Mn<sub>3</sub>CoRh<sub>2</sub>As<sub>3</sub> (manganese cobalt rhodium arsenide) [Amm2] by r2SCAN => magnetic moment per atom 1.15 μB/atom
BaCrF<sub>5</sub> (barium chromium fluoride) [C2/c] by r2SCAN+U => enthalpy of formation -3.52 eV per atom
C<sub>18</sub>H<sub>14</sub>ClN<sub>3</sub> [P-1] by r2SCAN+rVV10 => distance between the nearest hydrogen and nitrogen atoms 1.02 Å, distance between the nearest carbon and hydrogen atoms 1.08 Å, distance between the nearest carbon and nitrogen atoms 1.33 Å, shortest C–C bond length 1.38 Å, distance between the nearest carbon and chlorine atoms 1.75 Å
intermetallic Ca<sub>2</sub>Pd<sub>2</sub>Bi [Immm] by r2SCAN => R at λ = 450 nm 43 %, R at λ = 550 nm 51 %, R at λ = 633 nm 52 %, R at λ = 650 nm 51 %
RbAgSeO<sub>4</sub> [P6<sub>3</sub>] by r2SCAN shifted to the HSE06 gap => direct absorption onset at α = 1 μm⁻¹ 4.25 eV, theoretical absorption onset energy minus bandgap 0.42 eV, direct absorption onset at α = 10 μm⁻¹ 5.90 eV, direct optical absorption coefficient α at λ = 589 nm 0.00 per μm, maximum theoretical PV efficiency for a 0.5-micrometer-thick absorber (direct absorption only) 0.0 %
CoPSe [P2<sub>1</sub>/c] by r2SCAN shifted to the HSE06 gap => theoretical absorption onset energy minus bandgap 0.64 eV, direct absorption onset at α = 10 μm⁻¹ 2.09 eV, direct optical absorption coefficient α at λ = 589 nm 10 per μm, maximum theoretical PV efficiency for a 0.5-micrometer-thick absorber (direct absorption only) 15.2 %
LaCo3B [Imma] by r2SCAN => μ_0M_s 0.58 T, Fermi-level spin polarization -18 %
intermetallic NiAuBi<sub>3</sub> [C2/m] by r2SCAN => bare plasma frequency ω<sub>pl</sub> 4.29 eV, RMS Fermi velocity 6.70 ×10⁵ m/s, ρ<sub>0</sub> × λ 18.5 ×10⁻¹⁶ Ω m², minimum plasma frequency 3.32 eV, maximum plasma energy ħω_p 5.28 eV, electrical resistivity times electron mean free path (ρ·λ) for transport along the best axis 12.3 ×10⁻¹⁶ Ω m²
In(O<sub>2</sub>)F<sub>4</sub> [C2/m] by r2SCAN+rVV10 => b-axis hole mass m<sub>h</sub>,b 2.3 m_0, hole effective mass at 24 degrees from the direction perpendicular to the bc plane 3.1 m_0, hole effective mass at 13° from [10−1] 12 m_0
LaBTeO5 [Pbca] by r2SCAN => atomic volume 13.7 Å³ per atom
Ba<sub>2</sub>LaAg<sub>3</sub>O<sub>6</sub> (barium lanthanum silver oxide) [P4/mmm] by r2SCAN => 4f orbital population per La atom (occupied states) 0.2, centre of gravity of the occupied La 4f states with respect to the Fermi energy -2.64 eV, 2p orbital population per O atom (occupied states) 5.1, centre of gravity of the occupied O 2p states with respect to the Fermi energy -2.93 eV
intermetallic Ca<sub>2</sub>MgIr<sub>2</sub>Al [Ibam], 193Ir Mössbauer spectrum by r2SCAN => chemical isomer shift of Ir relative to iridium metal 1.75 mm/s